Calculated properties

* Al/Mo co-substituted Pca2₁ HfO2 (Al on 12.5% of cation sites, Mo on 6.25% of cation sites), stress-free, one quasi-random Hf26Al4Mo2O64 cell, lowest unconstrained path found for polarization reversal in 32 formula units: r2SCAN+rVV10 (remark: not checked against measurements; the path passes a structure below both polar states; the saddle is unconfirmed) polarization reversal barrier 4.9 meV per formula unit